Task: estimate the rev-vdW-DF2 result for interstitial N in the subsurface region of the Si-terminated C49 TiSi$_{2}$(021) surface (axes a < c < b, the most weakly bound atom of an adsorbed layer of 4.9 N atoms/nm² (4 per cell), with the others left on the surface, most stable site up to 2.37 Å deep) (remark: the real surface would probably be partly covered by its own adatoms).
Answer: height of N above the clean surface's top atoms -0.44 Å, distance from N to the nearest Si 1.81 Å, distance from N to the nearest Ti 2.06 Å, distance from N to the nearest other N of the layer 2.67 Å and Bader charge of N -1.91 e

Task: estimate the rev-vdW-DF2 result for the Sc-terminated ScSi(010) slab with N substituted at one Sc site 4.8 Å below the surface (cell axes ordered c < a < b, N displaced from the lattice site after relaxation) (remark: run without spin, though it may be magnetic; metastable, as the impurity lies lower away from the site).
Answer: height of N above the clean surface's top atoms -4.09 Å, displacement of N from the lattice site 2.20 Å, distance from N to the nearest Si 1.85 Å, distance from N to the nearest Sc 2.08 Å, Bader charge of N -1.76 e and largest displacement of a host atom 0.44 Å